Task: estimate the r2SCAN on HSE06 geometries result for Cr replacing Al in alpha-aluminum(III) oxide in R-3c (charge +1, spin 1, about C1 symmetry).
Answer: total spin-up minus spin-down population of the Al atoms 0.03 electrons, total spin-up minus spin-down population of the Cr atoms 1.94 electrons and total spin-up minus spin-down population of the O atoms 0.03 electrons

Task: estimate the PBEsol on HSE06 geometries result for Ge on Al's site next to a vacancy of N in wurtzite AlN in P63mc (charge +1, spin 1/2, about Cs symmetry).
Answer: total spin-up minus spin-down population of the Al atoms 0.44 electrons, total spin-up minus spin-down population of the Ge atoms 0.21 electrons and total spin-up minus spin-down population of the N atoms 0.34 electrons